At the r²SCAN level, Y2Cu2Al3 in No. 12 shows an Im ε_inter at ħω = 3 eV of 11 and an Im ε_inter at ħω = 5 eV of 8.1. At the r²SCAN level, V4IrGaC2 in No. 187 shows an Im ε_inter at ħω = 0.5 eV of 41, an Im ε_inter at ħω = 0.75 eV of 73, an Im ε_inter at ħω = 1 eV of 35, an Im ε_inter at ħω = 1.25 eV of 38, an Im ε_inter at ħω = 1.5 eV of 43 and an Im ε_inter at ħω = 2 eV of 35. According to r²SCAN, BaMgIn in No. 129 has an Im ε_inter at ħω = 0.5 eV of 17, an Im ε_inter at ħω = 0.75 eV of 22, an Im ε_inter at ħω = 1 eV of 13, an Im ε_inter at ħω = 1.25 eV of 19, an Im ε_inter at ħω = 1.5 eV of 24 and an Im ε_inter at ħω = 2 eV of 17. According to r²SCAN, CaZrCu2 in No. 123 has an Im ε_inter at ħω = 0.5 eV of 62, an Im ε_inter at ħω = 0.75 eV of 30, an Im ε_inter at ħω = 1 eV of 27, an Im ε_inter at ħω = 1.25 eV of 15, an Im ε_inter at ħω = 1.5 eV of 11 and an Im ε_inter at ħω = 2 eV of 14. At the r²SCAN level, MgFeRhIr in No. 216 shows an Im ε_inter at ħω = 0.5 eV of 15, an Im ε_inter at ħω = 0.75 eV of 12, an Im ε_inter at ħω = 1 eV of 14, an Im ε_inter at ħω = 1.25 eV of 25, an Im ε_inter at ħω = 1.5 eV of 37 and an Im ε_inter at ħω = 2 eV of 31. At the r²SCAN level, La2Pt4AgGa3 in No. 115 shows an Im ε_inter at ħω = 0.5 eV of 96, an Im ε_inter at ħω = 0.75 eV of 54, an Im ε_inter at ħω = 1 eV of 38, an Im ε_inter at ħω = 1.25 eV of 26, an Im ε_inter at ħω = 1.5 eV of 18 and an Im ε_inter at ħω = 2 eV of 13. At the r²SCAN level, Ni8SiP2 in No. 71 shows an Im ε_inter at ħω = 0.5 eV of 61, an Im ε_inter at ħω = 0.75 eV of 63, an Im ε_inter at ħω = 1 eV of 41, an Im ε_inter at ħω = 1.25 eV of 37, an Im ε_inter at ħω = 1.5 eV of 32 and an Im ε_inter at ħω = 2 eV of 17. According to r²SCAN, Sc2RhSn in No. 123 has an Im ε_inter at ħω = 0.5 eV of 19, an Im ε_inter at ħω = 0.75 eV of 24, an Im ε_inter at ħω = 1 eV of 26, an Im ε_inter at ħω = 1.25 eV of 31, an Im ε_inter at ħω = 1.5 eV of 34 and an Im ε_inter at ħω = 2 eV of 21. At the r2SCAN+rVV10 level, PdTeI in No. 131 shows an Im ε_inter at ħω = 0.5 eV of 16, an Im ε_inter at ħω = 0.75 eV of 7.5, an Im ε_inter at ħω = 1 eV of 2.8, an Im ε_inter at ħω = 1.25 eV of 3.0, an Im ε_inter at ħω = 1.5 eV of 7.8 and an Im ε_inter at ħω = 2 eV of 15. According to r²SCAN, Pd8AlSn2 in No. 71 has an Im ε_inter at ħω = 3 eV of 8.8 and an Im ε_inter at ħω = 5 eV of 5.6. According to r²SCAN, Zr12AgAl3 in No. 123 has an Im ε_inter at ħω = 3 eV of 15 and an Im ε_inter at ħω = 5 eV of 6.2. At the r²SCAN level, PuOs2Si2 in No. 139 shows an Im ε_inter at ħω = 3 eV of 13 and an Im ε_inter at ħω = 5 eV of 9.3. At the r2SCAN+rVV10 level, LaSe2 in P4/nmm shows an Im ε_inter at ħω = 0.5 eV of 1.1, an Im ε_inter at ħω = 0.75 eV of 0.44, an Im ε_inter at ħω = 1 eV of 0.50, an Im ε_inter at ħω = 1.25 eV of 0.60, an Im ε_inter at ħω = 1.5 eV of 0.72 and an Im ε_inter at ħω = 2 eV of 1.1. At the r²SCAN level, ScIr2PdB in No. 123 shows an Im ε_inter at ħω = 3 eV of 22 and an Im ε_inter at ħω = 5 eV of 9.3. According to r²SCAN, LaPdCu in No. 187 has an Im ε_inter at ħω = 3 eV of 13 and an Im ε_inter at ħω = 5 eV of 6.9. At the r²SCAN level, Ba2CoCuN in No. 123 shows an Im ε_inter at ħω = 3 eV of 7.9 and an Im ε_inter at ħω = 5 eV of 2.9.